formula; space group; system; method; Seebeck coefficient S at 300 K and zero doping for a scattering rate proportional to the density of states [μV/K]
OsAs2Se; P21/c; temperature: 300; scattering in proportion to the density of states in r²SCAN with spin-orbit coupling; 167